Computed values

Formula  Symmetry  Method  Calculated band gap [eV]
Fe3Cr2TiP6O24  P1, #1  HSE06  1.52
UTeF  P-6m2, #187  r2SCAN  0.00
ZnCuTi2  Fm-3m, #225  r2SCAN  0.00
Ir2Ni5V2  P-1, #2  r2SCAN  0.00